First-principles data

crystal & case & theory & hole effective mass (harmonic mean over directions) [m₀] \\
\hline
BiSbTe$_{3}$ & ultrathin sheet & PBE+D3 & 0.691 \\